crystal  case  theory  remark  ¹⁷O quadrupolar coupling constant C_Q [MHz]
non-crystalline In–Ga–Zn oxide with [In]:[Ga]:[Zn] = 4:1:1  O atom (bonded to 3 In and 1 Ga at 1.86 to 2.44 Å), quenched structure 4, no defects  r2SCAN with semicore states  such values missed their lab check; a learned potential made the glass  -3.11